Computed values

Q: What does DLPNO-CCSD(T)/CBS//B3LYP-D4 plus ωB97M-V/SMD solvation with no outer waters and a literature proton hydration energy give for the aqueous-phase deprotonation step [Pt(C3H2O4)(H2O)2] → [Pt(C3H2O4)(OH)(H2O)]⁻ + H⁺ (ligand, in any protonation state: malonate) (remark: the same calculation in ωB97M-V/SMD missed its lab check; the method's mean absolute error on like measurements is 4.4 log units; a structure keeps a stray imaginary mode)?
A: The −log K_a at 25 °C is 5.4.